With rev-vdW-DF2, we obtain for solid Al(C13H35N3Si3)Cl (C13H35N3Si3 has SMILES C[Si](C)(C)[N-]CCN(CC[N-][Si](C)(C)C)[Si](C)(C)C) (molecular crystal, space group P21/c, 4 formula units per primitive cell) a mean Al–Cl bond distance of 2.177 Å, a mean Al–N bond distance of 1.892 Å, a closest intermolecular Cl···H contact of 2.72 Å, a minimum intermolecular H–H distance of 2.12 Å and a closest intermolecular Si···H contact of 3.17 Å.